Calculated properties

Ag2O3 (space group Fdd2)
functional: PBE
remark: doubtful: it includes the strain energy of another functional's geometry
enthalpy of formation: 0.11 eV per atom
measured: formation enthalpy 33.89 kJ/mol

InGaSeTe (space group R3m), sheet, 2 layers
functional: revPBE+D3(BJ)
remark: doubtful
IP: 4.72 eV

BiSbSe3 (space group R3m)
functional: PBE+D3(BJ)
enthalpy of formation: -0.33 eV per atom

Mg4H2O5 (space group P-3m1), 2D slab, thickness 1 layer
functional: HSE06@PBE
electron affinity χ: 0.83 eV